Computed values

Within rev-vdW-DF2//r2SCAN+rVV10, the reaction HfCl4 → HfCl4* (between the inhibitors) at a full inhibitor layer of phenylphosphonic acid (bound by PhPO3H2 → PC6H6O3* + ½ H2; 4.7 per nm²), less one molecule per cell, on bare Cu(111) (1.48 nm² cell) (remark: not checked against measurements; the inhibitors move aside, over an unknown barrier; the top may be a constrained point on the way into the layer) is found to have an apparent activation energy relative to the separated reactants of -0.06 eV and a barrier height measured from the adsorbed state of 0.42 eV. The reaction O-H* + Y(MeCp)3 → O-Y(MeCp)2* + MeCpH (Y(MeCp)3 = tris(methylcyclopentadienyl)yttrium) at a full inhibitor layer of aniline (bound by aniline + OH* → C6H6N* + H2O; 4.2 per nm²) on a-HfO2 (6.7 OH/nm²) (1.19 nm² surface unit cell) was studied in HSE06-D3(BJ)//r2SCAN+rVV10 (remark: not checked against measurements; a surface atom is drawn up, over an unknown barrier; from a constrained structure, not a true saddle; one patch of a glass that a learned potential made), where its apparent activation energy relative to the separated reactants equals 2.77 eV, its barrier height measured from the adsorbed state equals 3.69 eV and its inhibitor-induced shift in transition-state energy (inhibited minus uninhibited surface, each at its best site) equals 3.82 eV. Within rev-vdW-DF2//r2SCAN+rVV10, the reaction MoO2Cl2 → MoO2Cl* + Cl* at a full inhibitor layer of CF3C2H4SH (bound by CF3C2H4SH → C3H4SF3* + ½ H2; 5.6 per nm²) on bare TiN(100) (1.78 nm² cell) (remark: not checked against measurements; the top may be a constrained point on the way into the layer) is found to have an apparent activation energy relative to the separated reactants of 3.61 eV and an inhibitor-induced shift in transition-state energy (inhibited minus uninhibited surface, each at its best site) of 6.86 eV. The reaction HfCp(NMe2)3 → C11H22HfN3* + H* (by C-H scission; HfCp(NMe2)3 = (cyclopentadienyl)tris(dimethylamido)hafnium) at a full inhibitor layer of (dimethylamino)dimethyl(octyl)silane (bound by SiMe2(nOct)(NMe2) → SiC11H26N* + CH3*; 1.3 per nm²), less one molecule per cell, on clean W(110) surface (1.48 nm² surface unit cell) was studied in r2SCAN+rVV10 (remark: not checked against measurements; the inhibitors move aside, over an unknown barrier), where its apparent activation energy relative to the separated reactants equals -1.31 eV, its barrier height measured from the adsorbed state equals 0.82 eV, its inhibitor-induced shift in transition-state energy (inhibited minus uninhibited surface, each at its best site) equals 1.90 eV and its adsorbed-product state energy with respect to the isolated reactants equals -2.56 eV. The reaction RuCpEt(CO)2 → Ru(C5H5)Et(CO)* + CO (RuCpEt(CO)2 = dicarbonyl(cyclopentadienyl)(ethyl)ruthenium) at a full inhibitor layer of bis(dimethylamino)dimethylsilane (bound by SiMe2(NMe2)2 + H* → SiC4H12N* + C2H7N; 2.1 per nm²) on a-SiO2 (4.1 OH/nm²) (1.45 nm² surface unit cell) was studied in HSE06-D3(BJ)//r2SCAN+rVV10 (remark: not checked against measurements; from a constrained structure, not a true saddle; one patch of a glass that a learned potential made; the slab has a lower form), where its apparent activation energy relative to the separated reactants equals 2.09 eV, its barrier height measured from the adsorbed state equals 2.89 eV and its inhibitor-induced shift in transition-state energy (inhibited minus uninhibited surface, each at its best site) equals 0.79 eV. The reaction [C9H15N2]* + HfCl4 → Cl* + [C9H15N2]HfCl3* at a full inhibitor layer of 1,3-diisopropylimidazol-2-ylidene (bound by IiPr → C9H15N2* + ½ H2; 1.9 per nm²) on clean Ru(0001) surface (1.57 nm² surface unit cell) was studied in r2SCAN+rVV10 (remark: not checked against measurements), where its apparent activation energy relative to the separated reactants equals 1.36 eV, its barrier height measured from the adsorbed state equals 1.85 eV and its adsorbed-product state energy with respect to the isolated reactants equals -0.20 eV.